Simulation summary

PBEsol on r2SCAN geometries run on additional cobalt atom in the amorphous Zr2Al2O7 matrix, total cell charge 0, mean over cells of the lowest-energy site (remark: not checked against measurements; a learned potential made the glass; charge or spin leaves the guest in some cells; this method may prefer other sites) finished: solution energy (against bulk Co) = 2.72 eV, solution energy (against a free Co atom) = -3.10 eV
DFT-r2SCAN run on additional nickel atom in the amorphous Ta3N5 matrix, charge state +2, EF at midgap, averaged over the lowest-energy site of each cell (remark: not checked against measurements; a learned potential made the glass) finished: solution energy (against bulk Ni) = -0.71 eV, solution energy (against a free Ni atom) = -5.30 eV
RPBE on r2SCAN geometries run on molybdenum monocarbide [P-6m2], point defect In_{i} (remark: not checked against measurements; it pushes an atom of C off its site) finished: solution energy (against bulk In) = 11.97 eV
RPBE on r2SCAN geometries run on TiAl3 [I4/mmm], Bi on Ti's site (remark: not checked against measurements) finished: solution energy (against bulk Bi and bulk Ti) = 3.87 eV